According to r²SCAN, the point defect Se_{O} in baddeleyite-type hafnia (0 charge state, on the oxygen site with 3 hafnium neighbors between 2.04 and 2.14 Å) has a QTAIM charge of a single Hf atom 2.9 Å away from the defect centre of 2.63 e, a QTAIM charge of a single O atom 3.0 Å away from the defect centre of -1.35 e, a QTAIM charge of a single O atom 3.1 Å away from the defect centre of -1.30 e, a QTAIM charge of a single Hf atom 3.2 Å away from the defect centre of 2.65 e, a QTAIM charge of a single O atom 3.2 Å away from the defect centre of -1.30 e and a QTAIM charge of a single Hf atom 3.4 Å away from the defect centre of 2.65 e.